DFT results

* CF adsorbed on the clean Rh(111) surface, molecular adsorption, coverage 1.01 nm⁻²: vdW-DF2 (remark: the same calculation in r2SCAN+rVV10 missed its lab check) adsorption energy (negative if bound) -4.44 eV
* the aqueous conversion of C4H3O4⁻ (singlet, protonated at carboxyl O) to C4H3O4⁻ (singlet, closed by a hydrogen bond from an acidic OH to another of its oxygens, protonated at carboxyl O), ligand, in any protonation state: maleate: r2SCAN-D4/SMD//B3LYP-D4 with no outer waters (remark: not checked against measurements) standard Gibbs energy change at 25 °C -27.4 kJ/mol
* bulk Ir (Fm-3m), etch reaction Ir(s) + 2 HCl(g) + CO(g) → IrCl2(CO)(g) + H2(g): rev-vdW-DF2//r2SCAN+rVV10 (remark: only r2SCAN+rVV10 has a lab check's verdict) overall reaction energy per atom removed 1.23 eV
* underdense amorphous InGaZnO4 of density 4.75 g/cm³, O atom (neighbours Ga at 1.82 Å (which has 4 O), In at 2.13 Å (5 O), In at 2.22 Å (5 O)), quenched sample no. 2, free of defects, convolved with a 1 eV broadening function, energies calibrated on the observed peak of ZnO: r2SCAN with a full core hole (remark: not checked against measurements; a learned potential made the glass) peak cross-section of the O K-edge absorption (1st of 3 peaks) 1.05 Mb, peak cross-section of the O K-edge absorption (2nd of 3 peaks) 0.84 Mb, peak cross-section of the O K-edge absorption (3rd of 3 peaks) 0.41 Mb
* N(CH3)2* + NH3* → HN(CH3)2* + NH2* step on the (100) surface of HfN with mixed Hf/N termination: r2SCAN+rVV10//rev-vdW-DF2 (remark: not checked against measurements; the program warned about an electronic state) reaction energy (each species adsorbed separately) -0.01 eV
* amorphous oxide with a metal composition of In:Ga:Zn = 1:1:4, Zn atom (bonded to 4 O; 3.89 Å from the defect) at an O vacancy (charge +2; the missing O was bonded to 1 In, 1 Ga and 2 Zn; nearest metals Zn at 1.7 Å, Zn at 2.1 Å, Ga at 2.3 Å, In at 2.7 Å and Zn at 3.1 Å): r²SCAN (remark: not checked against measurements; a learned potential made the glass; without the cell's charged background, about 0.2 eV higher per unit of positive charge; with the core hole its sign may differ) initial-state Zn 1s binding-energy shift (relative to its element's mean in the defect-free film) 0.28 eV, initial-state Zn 1s binding-energy shift (relative to the same atom without the defect) 0.10 eV
* amorphous Si3N4 film surface with NH2 and NH site densities of 4.3 and 4.3 nm⁻², respectively, reaction N-H* + WOCl4 → N-WOCl3* + HCl, 1.16 nm² periodic slab model: rev-vdW-DF2//r2SCAN+rVV10 (remark: r2SCAN+rVV10 missed its lab check on barriers; its edge-sharing tetrahedra may be unusually reactive; one patch of a glass that a learned potential made; the saddle may be that of another motion; the slab has a lower form) transition-state energy (relative to the separated reactants) -0.48 eV
* gaseous Hf(OMe)4(NCMe), name: (acetonitrile)tetramethoxohafnium: ωB97M-V//ωB97X-D3(BJ) change in the cation's energy on relaxing from the neutral's geometry -1.11 eV
* gaseous Zr(CF3)(OMe)3, name: trimethoxo(trifluoromethyl)zirconium: B2GP-PLYP-D3(BJ)//ωB97X-D3(BJ) (remark: not checked against measurements) vertical ionization energy 9.85 eV, adiabatic ionization energy (the cation is rearranged) 8.69 eV, adiabatic electron affinity 0.18 eV, anion vertical detachment energy 1.26 eV
* L21 AlZrNi2, crystal structure from r2SCAN: HSE06 (remark: the lattice has imaginary phonons at 295 K in one or more functionals) ballistic conductance per area (across the (001) plane) 0.675 ×10¹⁵ S/m², ballistic conductance per area (across the (110) plane) 0.749 ×10¹⁵ S/m², ballistic conductance per area (across the (111) plane) 0.805 ×10¹⁵ S/m²
* Ni on Al(110) in pseudomorphic registry: r2SCAN+rVV10 (remark: this method missed its lab check on wetting; includes a change of the substrate itself; a form with a torn or sheared substrate is lower) energy per atom to add monolayer 1 from the unstrained bulk metal (negative if it wets) -0.38 eV, energy per atom to add monolayer 2 from the unstrained bulk metal 0.84 eV, change in surface energy from the first monolayer, against the bulk metal -0.54 J/m², binding energy per atom of the first monolayer against free atoms (positive if bound) 5.23 eV, energy per atom to bury the first monolayer under the substrate's top layer -0.15 eV
* F occupying the oxygen site in amorphous 1:1:2 In-Ga-Zn oxide, O site, pre-defect bonds 1.88/1.88 Å to Zn and 2.08 Å to In, E_F = E_C, vs. ½F2 and ½O2: HSE06 (remark: a learned potential made the glass; not checked against measurements; one site in one model; may include the glass's own relaxation; includes a lasting rearrangement of the glass) formation energy (charge -1) 0.43 eV
* vitreous SiO2, one He atom, bottleneck of one cell, ring = 7 Si + 7 O, d(bottleneck center–nearest atom) = 2.29 Å in the unperturbed host, guest–host d_min = 2.38 Å for He···O: r2SCAN+rVV10 (remark: not checked against measurements; a learned potential made the glass) barrier to permeation (highest point of the easiest path through the glass, relative to the free gas) 0.18 eV, barrier to diffusion (highest point of the easiest path through the glass, relative to the lowest site) 0.22 eV, zero-point correction to the barrier to permeation 0.04 eV
* rock salt GaN with Mg on 25% of the cation sites and Hf on 25% of the cation sites, stress-free, one quasi-random Ga24Mg12Hf12N48 cell: r²SCAN (remark: the same calculation in HSE06 missed its lab check) calculated band gap (counting any defect levels) 2.4 eV
* amorphous Si36O75H6 cell representing SiO2 with one OH per six silicon atoms, reaction Si-O + HCl → Si-Cl + H-O of one molecule with one Si-O bond, local geometry of one site selected for a low transition state: Si–O 1.64 Å, Si–O–Si 125°, 4 O nearest neighbours at the attacked Si, 2 Si at the leaving O: PBE0-D3(BJ) on r2SCAN+rVV10 geometries (remark: barely checked against measurements; the glass is a bond-switching model; probably about 0.2 eV too low, to judge by coupled cluster on molecules; the highest of 2 saddles; a higher saddle may lie on the way) transition-state energy (relative to the free gas and the empty glass) 0.68 eV, activation barrier (from the molecule's lowest state beside the bond) 1.11 eV
* bare tetragonal W2N(001), of the β-Mo2N type, MoO2Cl2 adsorbed, 1.46 nm² periodic slab model: transition-state theory on optB88-vdW//r2SCAN+rVV10 (remark: not checked against measurements; its electronic state is in doubt; the slab has a lower form) Arrhenius activation energy of molecular desorption (250 °C) 5.94 eV, log10 of the rate constant of molecular desorption in s⁻¹ (150 °C) -51.3, log10 of the rate constant of molecular desorption in s⁻¹ (250 °C) -37.7, log10 of the rate constant of molecular desorption in s⁻¹ (350 °C) -28.5, log10 of the rate constant of molecular desorption in s⁻¹ (450 °C) -21.9
* bare monoclinic HfO2(001), S atom (in C2H5S; bonded to C, and to 2 Hf of the surface) of reacted EtSH (split into C2H5S (on Hf) and H (on O)), coverage 0.95 per nm²: r2SCAN+rVV10 (remark: the surface is metastable, as it has a lower form; other products may be lower) bond length S-C 1.83 Å, shortest bond length S-Hf (to the surface) 2.63 Å, longest bond length S-Hf (to the surface) 2.71 Å, height above the adsorbate-free surface's top heavy atom 1.1 Å
* vapor-phase elimination of atomic H from SnH3(SH) to give SnH2(SH): ωB97M-V//ωB97X-D3(BJ) (remark: not checked against measurements) bond dissociation energy at 0 K 3.10 eV
* Si adatom layer on the (111) face of molybdenum, periodic surface cell of 1.2 square nanometres: rev-vdW-DF2 (remark: lies above a mixture of thinner and denser layers in rev-vdW-DF2) work function (2.5 per nm²) 4.64 eV, mean Bader charge per adsorbate (2.5 per nm²) -0.45 e
* disordered RuO2 layer on Ru(0001), with 3.8 OH per nm² (a model of ruthenium's native oxide), reaction O-H* + Ru(EtCp)2 → O-Ru(EtCp)* + EtCpH (Ru(EtCp)2 = bis(ethylcyclopentadienyl)ruthenium) at a full inhibitor layer of (dimethylamino)trimethylsilane (bound by SiMe3(NMe2) + H* → SiC3H9* + C2H7N; 2.5 per nm²), 1.57 nm² cell, gas at 10 Pa: transition-state theory on r2SCAN+rVV10 (remark: not checked against measurements; a lower path may exist; a surface atom is drawn up, over an unknown barrier; an unconfirmed saddle; one patch of a glass that a learned potential made; with estimated vibrations) Arrhenius activation energy of the reaction from the adsorbed state (250 °C) 3.31 eV, log10 of the prefactor of the reaction from the adsorbed state in s⁻¹ (250 °C) 12.6, log10 of the rate constant of the reaction from the adsorbed state in s⁻¹ (250 °C) -19.3, log10 of the reverse rate constant in s⁻¹ (250 °C) 5.2, log10 of the reaction probability per collision (250 °C) -31.8
* free pair of neutral iodine and osmium atoms, lowest-energy state found, separate α and β spatial orbitals: scalar-relativistic r2SCAN expectation value of S² (0.9 Å apart) 0.76, expectation value of S² (1 Å apart) 0.75, expectation value of S² (1.1 Å apart) 0.76, expectation value of S² (1.2 Å apart) 3.76, expectation value of S² (1.3 Å apart) 3.76, expectation value of S² (1.4 Å apart) 0.76
* B–O bond cleavage in B(OH)2-OSi(OH)3 (a borosilicate glass cluster model) by H2PO4⁻ in aqueous solution, microsolvated by 3 extra waters, 1 mol/L etchant, associative route: ωB97M-V/C-PCM//B3LYP-D4 (remark: this method missed its lab check; in ωB97M-V/SMD it lies below a neighboring minimum, so is no barrier from that side) Gibbs energy of the second transition state relative to the separated reactants (H transfer, 25 °C) 31.8 kJ/mol, Gibbs energy of the third transition state relative to the separated reactants (B-O breaks, 25 °C) 25.2 kJ/mol
* CuBe (Pm-3m), (111) top surface, current in that plane and perpendicular to [10-1], single crystal with fully diffuse surfaces: r2SCAN + a Boltzmann size-effect model (remark: not checked against measurements; its bulk resistivity comes from a calculation that missed its lab check) thin-film resistivity at 295 K (5 nm thick) 10.9 μΩ cm, thin-film resistivity at 295 K (10 nm thick) 7.44 μΩ cm, thin-film resistivity at 295 K (20 nm thick) 5.57 μΩ cm
* Si(OEt)4 adsorbed on a free monolayer of h-BN, coverage 0.74 per nm², intact: r2SCAN+rVV10 net Bader charge on the adsorbate -0.02 e, vacuum level shift on adsorption -0.49 eV
* initially clean Cu(110) after adsorption of 2.8 H atoms per nm², removal of one surface atom as CuH(g), in-plane supercell area: 0.72 nm2: RPBE//r2SCAN+rVV10 (remark: not checked against measurements; an upper bound) removal energy (at the easiest site found, with any ligands taken from the surface) 2.68 eV
* amorphous In-Ga-Zn oxide (In:Ga:Zn = 3:1:2), O atom (bonded to 2 In, 1 Ga and 1 Zn; 3.45 Å from the defect) at an O vacancy holding one H (charge +1; as H on metal; the missing O was bonded to 3 In; nearest metals In at 2.0 Å, In at 2.3 Å, In at 2.5 Å, Zn at 3.6 Å and In at 3.7 Å): LAK on r2SCAN geometries (remark: such values missed their lab check; a learned potential made the glass) quadrupole coupling C_Q of ¹⁷O -3.92 MHz
* polar o-phase (Pca21) ZrO2 (011) film with 10 layers of metal ions and vacuum on both sides, polar axis along c, clean surfaces, labeled by the as-cut polarization: one-shot HSE06 on r2SCAN+rVV10 orbitals and geometries (remark: not checked against measurements; the film left that phase as it relaxed, and what it became depends on the search) excess energy per surface area (mean of both faces, relative to the crystal) 1.205 J/m², energy relative to the bulk monoclinic (P21/c) phase 346.8 meV per cation
* unsupported (110) thin film of fluorite-structured CeO2 (Fm-3m) with 8 cation layers, surface loading of 2 H2O for every 42 Å² of each face: one-shot HSE06 on r2SCAN+rVV10 orbitals and geometries (remark: not checked against measurements) energy relative to the bulk cubic (fluorite, Fm-3m) phase and free H2O at 0 K 121.9 meV per cation
* the gas-phase dissociative electron attachment e⁻ + SiHClI2 → SiHClI⁻ + I: r2SCAN-D4//ωB97X-D3(BJ) (remark: not checked against measurements) thermochemical threshold energy at 0 K 0.54 eV
* gaseous TeH(iPr), name: hydrido(isopropyl)tellurium: ωB97M-V//ωB97X-D3(BJ) Te 5p share of the extra electron's orbital in the fragmented anion 96 %, root-mean-square radius of the extra electron's orbital in the fragmented anion 1.8 Å
* interstitial H near the interface of Al2O3 on Al0.25Ga0.75N(0001), 2.4 Å into the amorphous Al2O3 from interface 1, the Ga face, (0001), of Al0.25Ga0.75N against Al2O3, bonded to 1 O at charge +1, bonded to 3 Al at charge -1: HSE06 (remark: one site in one model; its depth differs with its charge; this method missed its lab check; includes rebonding) mass-weighted displacement ΔQ between the charge states (+1/-1) 9.4 amu^½ Å
* the gas-phase dissociative electron attachment e⁻ + HfCp(OH) → HfCp⁻ + OH: B2GP-PLYP-D3(BJ)//ωB97X-D3(BJ) (remark: not checked against measurements; spin-contaminated) thermochemical threshold energy at 0 K 5.49 eV